Calculations on Zn8Hf [I4/mmm] with SCAN+rVV10 yield a density of states N(E) averaged over approximately EF ± 0.2 eV of 0.310 states/eV per atom.

Calculations on Pt_Au in Cu4AuLa [F-43m] (1 in 4) with vdW-DF-C09 yield a density of states N(E) averaged over approximately EF ± 0.4 eV of 0.467 states/eV per atom.